First-principles data

compound	case	method	remark	Rh-Cl distance in the transition state (breaking bond) [Å]	Cl-B distance in the transition state (forming bond) [Å]	magnitude of the transition state's imaginary frequency (rigid slab) [cm-1]	net Bader charge on the adsorbate in the transition state [e]	zero-point correction to the forward barrier [eV]
the reaction RhCl3* + B* → RhCl2* + BCl* on Rh(111) precovered with 23.8 B per nm²	1.01 nm² cell	rev-vdW-DF2	the layer has a lower arrangement that the search missed; the barrier may be too high, as the path starts above the reactants' lowest state; the surface itself rearranges; the layer rearranges into a lower form than its reference	2.53	2.61	94	-1.57	0.01